We ran hybrid DFT (HSE06) on a C-vacancy complex in diamond-cubic germanium (N↑ − N↓ equivalent to 0 μB at q = 0 and 1 μB at q = -1) (remark: the spin is unsure; may be a broken-symmetry spin state; the carrier changes its orbital on the way; from an extrapolated curve; such barriers missed their lab check, and real ones can be far lower) and found that its classical capture barrier from the configuration-coordinate curves (hole capture at charge -1) is 0.00 eV and its Marcus capture barrier (hole capture at charge -1) is 0.00 eV.
When the reaction Al(C2H5)(MeCp)* → Al(MeCp)* + C2H5* on Al/Sc-terminated Al3Sc(111) is calculated with harmonic transition-state theory on rev-vdW-DF2 (remark: this method missed its lab check on barriers), the log10 of the forward rate constant in s⁻¹ (200 °C) is 5.9, the log10 of the forward rate constant in s⁻¹ (300 °C) is 7.0, the log10 of the forward rate constant in s⁻¹ (400 °C) is 7.8 and the log10 of the backward rate constant in s⁻¹ (300 °C, per site at unit coverages) is 6.0.
We ran a collision-limit estimate on r2SCAN-D4//PBE0-D3(BJ) on the gas-phase reaction ScCp2(SiMe3) → ScCp2 + SiMe3 (remark: not checked against measurements) and found that its log10 of an upper bound on the high-pressure rate constant in s⁻¹ (200 °C) is -2.7, its log10 of an upper bound on the high-pressure rate constant in s⁻¹ (300 °C) is 1.2 and its log10 of an upper bound on the high-pressure rate constant in s⁻¹ (400 °C) is 3.9.
When the gas-phase reaction As(iPr)3 → As(iPr)2 + iPr is calculated with a collision-limit estimate on ωB97M(2)//PBE0-D3(BJ) (remark: not checked against measurements), the log10 of an upper bound on the high-pressure rate constant in s⁻¹ (200 °C) is -7.1, the log10 of an upper bound on the high-pressure rate constant in s⁻¹ (300 °C) is -2.3 and the log10 of an upper bound on the high-pressure rate constant in s⁻¹ (400 °C) is 1.1.
When As incorporated on the O sublattice in monoclinic zirconia (most stable geometry for each charge state) is calculated with DD-r2SCAN (remark: not checked against measurements), the relaxation volume (charge +1, Fermi level at the valence band top) is 15.7 Å³, the relaxation volume (charge +1, Fermi level at the conduction band bottom) is 16.0 Å³, the slope of the formation energy with tensile biaxial strain in the (001) plane (charge +1, Fermi level at the valence band top) is -224 meV/% and the slope of the formation energy with tensile strain under uniaxial stress along [100] (charge +1, Fermi level at the valence band top) is -152 meV/%.
When an O atom (bonded to 3 In and 1 Zn; 2.21 Å from the defect) at an O vacancy (charge +2; the missing O was bonded to 3 In and 1 Ga; nearest metals Ga at 2.1 Å, In at 2.4 Å, In at 2.4 Å, In at 2.6 Å and In at 3.1 Å) in low-density a-InGaZnO4 model with ρ = 5.53 g·cm⁻³ is calculated with HSE06 on r2SCAN geometries (remark: such values missed their lab check; a learned potential made the glass), the quadrupole coupling C_Q of ¹⁷O is -2.53 MHz.
We ran PBEsol on HSE06 geometries on a complex of an O self-interstitial and As incorporated on the Si sublattice in quartz (silica) in P3_221, no. 154 (charge 0, spin 1/2, about C1 symmetry, nucleus: O with 1 As at 1.72 Å, part of the defect and with the most spin) and found that its isotropic ¹⁷O hyperfine coupling a is -14.8 MHz, its axial ¹⁷O hyperfine coupling b (A∥ = a + 2b) is -110 MHz, its quadrupole coupling eQVzz/h of ¹⁷O is 9.99 MHz and its net spin on the atom (in its Voronoi cell) is 0.714 electrons.
When the gas-phase reaction SnF4 + H2O → SnF3(OH) + HF is calculated with PBE0-D3(BJ) (remark: not checked against measurements; the saddle lies below the separated products; the reactants first form a complex; the barrier from the reactants' complex may be much higher), the activation enthalpy at 298 K (one step, from separated reactants) is -8.0 kJ/mol and the activation entropy at 298 K and 1 bar (one step, from separated reactants) is -135 J/(mol K).
When the third transition state in the aqueous cleavage of the B-N bond of B(OH)2-NHB(NH2)2 (a cluster model of boron nitride) by water (3 further explicit waters, in pure water, associative path; at this point: B-N breaks) is calculated with B3LYP-D4/C-PCM, the B-N distance (bond to the leaving group) is 2.074 Å and the magnitude of the imaginary frequency is 273 cm-1.
When a rutile cell of 8 TiO2 formula units with 1 Ti replaced with Mg and 2 H inserted interstitially (stress-free Cm structure, most stable atomic arrangement found, ideal rutile cell setting (a ≤ b)) is calculated with DFT (LDA) (remark: not checked against measurements; undoped rutile TiO2 comes out much too soft; includes local shifts around the defects), the mean polar displacement of Ti along a is 0.067 Å, the mean polar displacement of Ti along b is 0.043 Å, the mean polar displacement of Ti along c is 0.000 Å and the ionic polarization from formal charges is 10.1 μC/cm².
When the 12 O atoms (those within 4 Å of the defect) at an O vacancy holding one H (charge +1; as H on metal; the missing O was bonded to 2 In and 1 Ga; nearest metals In at 1.9 Å, In at 2.1 Å, Ga at 2.6 Å, Ga at 3.1 Å and Ga at 3.3 Å) in a-InGaO (In:Ga = 2:1) is calculated with DFT (r2SCAN) (remark: not checked against measurements; a learned potential made the glass; without the cell's charged background, about 0.2 eV higher per unit of positive charge), the mean initial-state O 1s binding-energy shift (relative to the same atoms without the defect) is -0.10 eV.
We ran r2SCAN+rVV10//rev-vdW-DF2 on *CH2CHCH2 → *CH2CHCH + *H over Ru(0001) (remark: the same calculation in rev-vdW-DF2 missed its lab check) and found that its activation barrier from the adsorbed reactant is 0.27 eV.
When the reaction Si-O + H2O → Si-OH + H-O of one molecule with one Si-O bond in borophosphosilicate glass with three B and two P to 14 Si (modelled as Si28B6P4O75) (at the bond with the lowest transition state found) is calculated with PBE0-D3(BJ) on r2SCAN+rVV10 geometries (remark: barely checked against measurements; the glass is a bond-switching model; probably about 0.2 eV too low, to judge by coupled cluster on molecules; the molecule may have easier ways to react), the activation barrier (from the molecule's lowest state beside the bond) is 1.33 eV.
When the dissociative attachment process e + TaFCl2 → Cl + TaFCl⁻ in the gas phase is calculated with B2GP-PLYP-D3(BJ)//ωB97X-D3(BJ) (remark: not checked against measurements; a ground state's spin is unsure), the thermochemical threshold energy at 0 K is 3.44 eV.
When copper in Fm-3m, no. 225 (sheared along [11-2] on the (111) plane with hydrostatic pressure held at 8 GPa, remaining stresses relaxed, stress and strain referenced to the hydrostatically compressed crystal) is calculated with DFT (r2SCAN), the strain enthalpy (at 1.4% shear strain) is 0.3 meV/atom, the strain enthalpy (at 3.5% shear strain) is 1.6 meV/atom, the strain enthalpy (at 7% shear strain) is 5.9 meV/atom, the strain enthalpy (at 10.5% shear strain) is 11.8 meV/atom, the strain enthalpy (at 11.4% shear strain) is 13.3 meV/atom and the strain enthalpy (at 12.2% shear strain) is 15.0 meV/atom.
We ran r2SCAN+rVV10 on the reaction C3H9Si* + H2 → C3H10Si + H* at a full inhibitor layer of chlorotrimethylsilane (bound by SiMe3Cl → SiC3H9* + Cl*; 2.2 per nm²) on bare (100) face of TiN (supercell area of 1.78 nm²) and found that its H-Si distance at the transition state (a bond that the reaction forms) is 1.87 Å, its H-H distance at the transition state (a bond that the reaction breaks) is 0.99 Å, its C-Ti distance at the transition state (a bond that the reaction breaks) is 2.81 Å, its lower bound on the transition state's imaginary frequency is 828 cm-1 and its zero-point correction to the transition-state energy (relative to the separated reactants) is 0.05 eV.
When InPd2 in Pnma, no. 62 (crystal structure from r2SCAN, cell edges b, a, c in order of increasing length) is calculated with DFT (r2SCAN), the product ρλ of resistivity and mean free path (constant mean free path, along a) is 22.3 ×10⁻¹⁶ Ω m², the product ρλ of resistivity and mean free path (constant mean free path, along b) is 11.1 ×10⁻¹⁶ Ω m², the product ρλ of resistivity and mean free path (constant mean free path, along c) is 10.1 ×10⁻¹⁶ Ω m² and the product ρλ of resistivity and mean free path (constant mean free path, from the conductivity's mean over directions) is 12.8 ×10⁻¹⁶ Ω m².
When Y incorporated on the Mo sublattice in 3R-molybdenum disulfide in R3m, no. 160 is calculated with hybrid DFT (HSE06), the distance from the Y atom to its nearest neighbour, S (charge -1) is 2.59 Å, the displacement of the Y atom from the lattice site (charge -1) is 0.01 Å, the distance from the Y atom to its nearest neighbour, S (charge -3) is 2.59 Å and the displacement of the Y atom from the lattice site (charge -3) is 0.02 Å.
When the H⁻ + MoO2H⁺ (rearranged) ion-pair channel of gas-phase MoO2H2 under electron impact is calculated with PBE0-D3(BJ)//ωB97X-D3(BJ) (remark: not checked against measurements), the thermochemical threshold energy at 0 K is 10.23 eV.
We ran r2SCAN on r2SCAN+rVV10 geometries on the reaction Hf-O + H2O → Hf-OH + H-O of one molecule with one Hf-O bond in glassy HfO2 (local geometry of one bond selected for a low transition state: length 2.08 Å, Hf–O–Hf angles involving it 106° and 147°, 6 O nearest neighbours at the attacked Hf, 3 Hf at the leaving O) (remark: the same calculation in r2SCAN+rVV10 missed its lab check on reaction energies; a learned potential made the glass; other bonds change too; the search is unsure in glasses with a metal; the attacked bond doesn't fully break) and found that its reaction energy (from the free gas and the empty glass, negative if favourable) is -0.57 eV.
When HNMe2 adsorbed on GaN(0001), with NH2 on three in four of the top Ga atoms and NH3 on the rest (coverage 0.95 per nm², intact) is calculated with r2SCAN+rVV10 (remark: the slab has an unscreened polarization field), the net Bader charge on the adsorbate is 0.03 e and the vacuum level shift on adsorption is -0.45 eV.
When the reaction C2H3O2* + H2 → AcOH + H* at a full inhibitor layer of acetic acid (bound by AcOH + OH* → C2H3O2* + H2O; 3.9 per nm²) on a-Ta2O5 (4.7 OH/nm²) (supercell area of 1.27 nm²) is calculated with r2SCAN+rVV10 (remark: one patch of a glass that a learned potential made; the reference surface relaxed to a lower form; the slab has a lower form), the length of the new H-Ta bond in the product is 1.77 Å.
We ran HSE06+D3(BJ)//r2SCAN+rVV10 on a 4-atom antimony nucleus on the clean α-Al2O3(0001) surface (unreacted on the surface) (remark: the same calculation in r2SCAN+rVV10 missed its lab check; the flat form isn't level) and found that its energy of the heaped or upright form less the flat-lying form is -0.19 eV.
When the reaction SiH3(NiPr2) → SiH2(NiPr2)* + H* (SiH3(NiPr2) = (diisopropylamino)silane) at a full inhibitor layer of (dimethylamino)trimethylsilane (bound by SiMe3(NMe2) → SiC5H14N* + ½ H2; 2.0 per nm²), less one molecule per cell, on pristine W(110) (supercell area of 1.48 nm²) is calculated with optB88-vdW//r2SCAN+rVV10 (remark: not checked against measurements), the transition-state energy (relative to the separated reactants) is -3.06 eV, the activation barrier (from the adsorbed state) is 0.03 eV and the reaction energy (from the separated reactants to the adsorbed products) is -3.45 eV.
When the gas-phase protolysis Cu(acac)2 + HCl → Cu(acac)Cl + Hacac (Hacac: acetylacetone (enol), acac: acetylacetonate) is calculated with r2SCAN-D4//ωB97X-D3(BJ) (remark: the same calculation in ωB97M-V missed its lab check on activation energies), the activation enthalpy at 298 K (from separated reactants, doublet path) is 25.2 kJ/mol.
We ran r2SCAN + transition-state theory with a kT/h prefactor on a Ga dangling bond back-bonded to three N atoms near the interface of SiO2 on the polar faces of Al0.25Ga0.75N (0.6 Å into the Al0.25Ga0.75N from interface 1, the metal face, (0001), of Al0.25Ga0.75N against SiO2, total charge +1, reaction: Ga-H + H on an anion → bare Ga + H2) (remark: one path at one site in one model; not checked against measurements) and found that its log10 of the zero-point-corrected reverse rate per second (at 125 °C) is 10.4 and its log10 of the zero-point-corrected reverse rate per second (at 400 °C) is 11.7.
When Pt6 cluster on Co(0001) (most stable cluster geometry obtained, surface reaction not included) is calculated with r2SCAN+rVV10 (remark: this method missed its lab check; a larger cell may hold a lower, longer shape; a cluster changed between flat and heaped in this method), the binding energy per atom against isolated adatoms (positive if bound) is 0.54 eV, the energy to detach one atom as an isolated adatom is 1.05 eV, the energy per atom relative to the bulk metal is 0.19 eV, the binding energy per atom against free atoms (positive if bound) is 5.92 eV, the energy to split into adsorbed clusters of 4 and 2 atoms is 1.39 eV and the energy to split into adsorbed clusters of 3 and 3 atoms is 1.13 eV.
When the reaction Ir(acac)(CO)2* + H* → Ir(CO)2* + Hacac* on Ir(111) (Hacac: acetylacetone (enol), acac: acetylacetonate) is calculated with r2SCAN+rVV10//rev-vdW-DF2 (remark: the same calculation in rev-vdW-DF2 missed its lab check; the saddle is only one stage's, and another may be higher; DFT didn't follow the whole path; the saddle is mainly another motion than the bond's breaking), the activation barrier from the separately adsorbed reactants is 1.77 eV.
When a complex of antisite O on the N sublattice and F incorporated on the O sublattice in sinoite (disilicon dinitride oxide) (charge state -2) is calculated with DFT (r2SCAN) (remark: such values missed their lab check; the frozen core may make Si's shifts 10 to 20% too large), the initial-state Si 2p binding-energy shift from the perfect crystal (one atom 1.2 Å from the defect's centre) is -1.78 eV, the initial-state Si 2p binding-energy shift from the perfect crystal (one atom 1.9 Å from the defect's centre) is -2.36 eV, the initial-state Si 2p binding-energy shift from the perfect crystal (one atom 2.2 Å from the defect's centre) is -2.39 eV, the initial-state Si 2p binding-energy shift from the perfect crystal (one atom 2.8 Å from the defect's centre) is -1.72 eV and the initial-state Si 2p binding-energy shift from the perfect crystal (one atom 3.2 Å from the defect's centre) is -1.38 eV.
When the gas-phase dissociation ZnH(CF3) → ZnH + CF3 is calculated with PBE0-D3(BJ)//ωB97X-D3(BJ) (remark: not checked against measurements), the bond dissociation energy at 0 K is 2.95 eV.
We ran DFT (r2SCAN) on As on Si's site next to interstitial N in 4H-SiC in P63mc (4H polytype, charge 0, on the Si site with 4 C at 1.89 to 1.90 Å) (remark: such values missed their lab check) and found that its initial-state Si 2p binding-energy shift from the perfect crystal (one atom 2.8 Å from the defect's centre) is -0.09 eV, its initial-state C 1s binding-energy shift from the perfect crystal (one atom 2.8 Å from the defect's centre) is 0.62 eV, its initial-state C 1s binding-energy shift from the perfect crystal (one atom 3.0 Å from the defect's centre) is -0.45 eV, its initial-state C 1s binding-energy shift from the perfect crystal (one atom 3.1 Å from the defect's centre) is -0.68 eV, its initial-state C 1s binding-energy shift from the perfect crystal (one atom 3.2 Å from the defect's centre) is 0.14 eV and its initial-state C 1s binding-energy shift from the perfect crystal (one atom 3.4 Å from the defect's centre) is -0.36 eV.
We ran RPBE on rescaled rev-vdW-DF2 geometries on substitutional W at a site 3.0 Å below the Mo(100) surface (remark: the same calculation in rev-vdW-DF2 missed its lab check on pure metals) and found that its substitution energy (W taken from solid W, Mo returned to solid Mo) is 0.00 eV and its segregation energy (from the like site 4.6 Å deep, negative if this site is favored) is -0.02 eV.